{"compound": "double perovskite Ba2ZnWO6", "method": "r²SCAN+rVV10", "computed bandgap [eV]": 3.26}
{"compound": "C15H10O2", "space_group": "P-1, #2", "system": "at 0.5 GPa", "method": "rVV10", "remark": "doubtful: the cell isn't fully relaxed", "computed bandgap [eV]": 1.59}
{"compound": "BaMgAg2Nb2O8", "space_group": "P-3, #147", "method": "hybrid DFT (HSE06)", "computed bandgap [eV]": 4.00}
{"compound": "Y2S3", "space_group": "P-3m1, #164", "method": "hybrid DFT (HSE06)", "computed bandgap [eV]": 2.66, "observed": "Y2S3 (monoclinic, P21/m): band gap 2.58 eV"}
{"compound": "Cd3Mg3S2Se4", "space_group": "P3m1, #156", "system": "-1% uniaxial strain along [11-20]", "method": "CAM-B3LYP", "computed bandgap [eV]": 4.85}
{"compound": "Ba2CdSeO6", "space_group": "Fm-3m, #225", "system": "on the lattice of Ba2MgSeO6", "method": "GW (G0W0 from r²SCAN)", "computed bandgap [eV]": 2.45}
{"compound": "Ba2Cu2BiSb", "space_group": "P-4m2, #115", "method": "DFT (r2SCAN)", "remark": "doubtful: the gap is so narrow that the bands may be crossed or inverted", "computed bandgap [eV]": 0.13}
{"compound": "Zr3HfCN3", "space_group": "P4/mmm", "method": "hybrid DFT (HSE06)", "computed bandgap [eV]": 0.00}
{"compound": "PbMgSe2", "space_group": "Pmmn, #59", "system": "+3% shear strain between [010] and [100]", "method": "HSE12s", "computed bandgap [eV]": 1.51}
{"compound": "ZrBi2", "space_group": "Pnma, #62", "method": "DFT-PBEsol", "computed bandgap [eV]": 0.00}
{"compound": "delta-Al3Ni2", "system": "+2.25% shear strain between [1-100] and [0001]", "method": "hybrid DFT (HSE06)", "computed bandgap [eV]": 0.00}
{"compound": "In2PAs", "space_group": "Pm", "system": "+1.5% biaxial strain in the (100) plane, other dimensions held", "method": "hybrid DFT (HSE06)", "computed bandgap [eV]": 0.68}
{"compound": "Cu2HgTiSe2Te2", "space_group": "C2, #5", "method": "hybrid DFT (HSE06)", "computed bandgap [eV]": 0.78}
{"compound": "Au2InSn", "space_group": "R-3m, #166", "method": "hybrid DFT (HSE06)", "computed bandgap [eV]": 0.00}
{"compound": "BaSrIrMg", "space_group": "R3m", "system": "+2.4% biaxial strain in the (0001) plane", "method": "hybrid DFT (HSE06)", "computed bandgap [eV]": 0.00}
{"compound": "ordered PbS0.25Te0.75", "space_group": "R-3m, #166", "system": "+3% biaxial strain in the (0001) plane", "method": "hybrid DFT (HSE06)", "computed bandgap [eV]": 0.71}
{"compound": "GdCoPbSi2", "space_group": "Fmm2, #42", "method": "HISS", "computed bandgap [eV]": 0.00}
{"compound": "Ag2CdSnTeS2Se", "space_group": "Cm, #8", "system": "+2.4% uniaxial strain along [010]", "method": "DFT (r2SCAN)", "computed bandgap [eV]": 0.23}
{"compound": "Cu2HgPbSe2Te2", "space_group": "C2", "method": "hybrid DFT (HSE06)", "computed bandgap [eV]": 0.00}
{"compound": "Pb2ZnSSe2", "space_group": "Cmc21, #36", "method": "GW (G0W0 from r²SCAN)", "computed bandgap [eV]": 1.70}
{"compound": "TiIr2Ga", "space_group": "I4/mmm", "system": "-2% uniaxial strain along [001]", "method": "HSE12s", "computed bandgap [eV]": 0.00}
{"compound": "KBa2BiO5", "space_group": "Immm, #71", "system": "-0.5% biaxial strain in the (010) plane", "method": "DD-RSH-CAM", "computed bandgap [eV]": 4.55}
{"compound": "CdSiAsN", "space_group": "I212121", "method": "hybrid DFT (HSE06)", "computed bandgap [eV]": 0.00}
{"compound": "BaPd2Ga", "space_group": "Pmmn, #59", "method": "DFT (LDA)", "computed bandgap [eV]": 0.00}
{"compound": "MgMnCoPt", "space_group": "P-43m, #215", "method": "HSE12", "computed bandgap [eV]": 0.00}
{"compound": "VS2", "space_group": "R3m, #160", "system": "on the lattice of TaS2", "method": "rev-vdW-DF2", "computed bandgap [eV]": 0.00}
{"compound": "C28H18P6", "space_group": "P-1, #2", "method": "r²SCAN+D3(BJ)", "computed bandgap [eV]": 1.34}
{"compound": "AuSbS2", "space_group": "Pnma, #62", "method": "GW (G0W0 from PBE)", "computed bandgap [eV]": 1.11}
{"compound": "B4NP2As", "space_group": "P3m1", "system": "at 10 GPa", "method": "GFN1-xTB (tight binding)", "remark": "doubtful: the gap is so narrow that the bands may be crossed or inverted", "computed bandgap [eV]": 0.04}
{"compound": "rock-salt NiO", "system": "spins alternating (111) planes", "method": "HSEsol", "computed bandgap [eV]": 4.46, "observed": "NiO (NaCl type, Fm-3m): band gap 4.0 eV (approximate experimental value)"}
{"compound": "AgNCO", "space_group": "R3m", "system": "on the lattice of NaNCO", "method": "hybrid DFT (HSE06)", "computed bandgap [eV]": 3.37}
{"compound": "Ti2MnIn", "space_group": "P4/mmm, #123", "system": "at 8 GPa", "method": "hybrid DFT (HSE06)", "computed bandgap [eV]": 0.00}